According to DFT-LDA, MnCoPd2 in C2/m has a heat of formation of 0.2 eV/atom. According to PET-OMat-S (machine-learned potential), Zr3TiSe8 in Imm2 has a heat of formation of -1.1 eV/atom. At the AM05 level, ScZr4TiGe4 in P4/m shows a heat of formation of -0.9 eV/atom. At the DFT (PBEsol) level, La3Mg4Sc in P4/mmm shows a heat of formation of -0.1 eV/atom. At the r2SCAN meta-GGA level, Cr2Fe2PtNi3 in I4mm (remark: doubtful: it relaxed to a cell whose proportions differ from the given one's by over 8%) shows a heat of formation of 0.0 eV/atom. According to DFT-LDA, VAu3 in I4/mmm (remark: not the ground state; doubtful: it includes the strain energy of another functional's geometry) has a heat of formation of 0.1 eV/atom. At the r2SCAN-L level, VWSi2C4 in P3m1 shows a heat of formation of 0.0 eV/atom. At the OFR2 level, ReWTe4 in P-3m1 (remark: doubtful: it includes the strain energy of another functional's geometry) shows a heat of formation of 0.0 eV/atom. According to DFT-LDA, WMn2AlB4 in Pmmm (remark: doubtful: it includes the strain energy of another functional's geometry) has a heat of formation of -0.4 eV/atom. At the DFT (PBEsol) level, MgPd4Zn2Ga in Amm2 (remark: doubtful: it relaxed to a cell whose proportions differ from the given one's by over 8%) shows a heat of formation of -0.6 eV/atom. At the r2SCAN+rVV10 level, Nb4CrOsB4 in P4/m shows a heat of formation of -0.7 eV/atom. At the HSE06 hybrid DFT level, TiBi2Sb in Cmc21 shows a heat of formation of -0.1 eV/atom. At the BEEF-vdW level, BaSrFe4O8 in P-31m (remark: not the ground state; doubtful: it includes the strain energy of another functional's geometry) shows a heat of formation of -1.8 eV/atom. At the RPA@r2SCAN level, InGaB2N4 in I-42m shows a heat of formation of -0.3 eV/atom. According to DFT (PBEsol), BaTiS3 in Pm-3m has a heat of formation of -1.7 eV/atom. According to PET-OMat-S (machine-learned potential), CuAuSn8 in C222 has a heat of formation of 0.0 eV/atom.